First-principles data

r²SCAN gives a (1 0 0) slab of BaCo2Ga5 (Immm) (6.1 Å thick layer) a mean distance to the closest neighbouring atom of 2.442 Å, a film thickness (nucleus to nucleus) of 4.967 Å and a minimum distance between any two atoms of 2.257 Å.
r²SCAN gives a neutral Ba vacancy (site 1 of 2) in Ba3Ti2PbO9 (Amm2) (30-atom cell) a calculated occupied-unoccupied gap of 0.338 eV.